First-principles data

| formula | symmetry | case | method | result |
|---|---|---|---|---|
| GaAl(BO3)2 | R-3 | (01-12) surface, ending in half a plane of B2O2 over 2 O | r2SCAN | outward shift δz of outer O atoms with respect to mid-slab -0.14 Å; outward shift δz of outer B atoms with respect to mid-slab -0.54 Å |
| MgNiGe | Pnma | (101) surface, ending in Mg2Ge over Ni | r2SCAN | outward shift δz of outer Mg atoms with respect to mid-slab -0.10 Å; outward shift δz of outer Ge atoms with respect to mid-slab -0.04 Å |
| ZrW2 | Fd-3m | (111) surface, ending in half a plane of W over Zr | r2SCAN | outward shift δz of outer W atoms with respect to mid-slab -0.26 Å |
| Cu2ScO4(111) surface | C2/c | top layer half a plane of Cu, then 2 O | r2SCAN | outward shift δz of outer Cu atoms with respect to mid-slab -0.49 Å |
| Cr2Te3(10-11) surface | P-31c | top layer half a plane of Cr, then Te | r2SCAN | outward shift δz of outer Cr atoms with respect to mid-slab -0.64 Å |
| Ta3Si2(100) surface | P4/mbm | top layer half a plane of Ta, then Si | r2SCAN | outward shift δz of outer Ta atoms with respect to mid-slab -0.21 Å |
| alpha′-Ag3In | Pm-3m | (111) surface, ending in Ag3In over Ag3In | r2SCAN | outward shift δz of outer Ag atoms with respect to mid-slab -0.04 Å; outward shift δz of outer In atoms with respect to mid-slab 0.27 Å |
| Ca2Cu2Ga(101) surface | Immm | top layer half a plane of Cu, then Ca | r2SCAN | outward shift δz of outer Cu atoms with respect to mid-slab -0.23 Å |
| Sr2PdO3(101) surface | Immm | top layer Sr, then O | r2SCAN | outward shift δz of outer Sr atoms with respect to mid-slab -0.20 Å |
| Co4Ni | I4/m | (121) surface, ending in Co4Ni over Co4Ni | r2SCAN | outward shift δz of outer Co atoms with respect to mid-slab -0.06 Å; outward shift δz of outer Ni atoms with respect to mid-slab -0.01 Å |
| PtSi(001) surface | P4/nmm | top layer Pt, then Si | r2SCAN | outward shift δz of outer Pt atoms with respect to mid-slab -0.15 Å |
| Nb2NiP | P21/m | (100) surface, ending in NiP over 2 Nb | r2SCAN | outward shift δz of outer Ni atoms with respect to mid-slab -0.16 Å; outward shift δz of outer P atoms with respect to mid-slab -0.08 Å |
| BaCa2Ge3O9 | P-1 | (001) surface, ending in O over 2 O | r2SCAN | outward shift δz of outer O atoms with respect to mid-slab -0.16 Å |
| Rb2CuBr3(013) surface | Pnma | top layer Cu, then Rb | r²SCAN+rVV10 | outward shift δz of outer Cu atoms with respect to mid-slab -0.60 Å |
| Ti2V2C3 | C2/m | (31-1) surface, ending in V over Ti2C3 | r2SCAN | outward shift δz of outer V atoms with respect to mid-slab -0.26 Å |
| Ti3Si(100) surface | P42/n | top layer Ti, then Si and Ti | r2SCAN | outward shift δz of outer Ti atoms with respect to mid-slab -0.17 Å |